Calculated properties

At the HSE06 level, Cd_Sn in alpha-tin monoxide [P4/nmm, no. 129] (remark: this method missed its lab check) shows an only stable charge state q of 0.00 e.

According to r2SCAN with HSE06 band edges, Y_Al in CuAu-I Ga0.5Al0.5As (chemically ordered alloy) has an only stable charge state q of 0.00 e.

According to DD-RSH-CAM, Sb_As in c-boron arsenide has an only stable charge state q of 0.00 e.

At the r2SCAN with HSE06 band edges level, Y_Al in ordered Sc0.125Al0.875N [Cm, no. 8] (chemically ordered alloy, 2a site, 4 N neighbors, mean bond length 1.91 Å) (remark: a further charge may be stable) shows an only stable charge state q of 0.00 e.

At the DD-RSH-CAM level, S on Te's site in ZnTe [F-43m] shows an only stable charge state q of 0.00 e.

At the DD-RSH-CAM level, Sb on P's site in In4AsP3 [P-43m] (an ordered alloy) shows an only stable charge state q of 0.00 e.

At the HSE06 level, O_S in molybdenite (molybdenum disulfide) [P63/mmc, no. 194] shows an only stable charge state q of 0.00 e.

At the r2SCAN with HSE06 band edges level, In_B in cubic boron phosphide shows an only stable charge state q of 0.00 e.

At the DD-RSH-CAM level, As on Sb's site in AlSb [F-43m] shows an only stable charge state q of 0.00 e.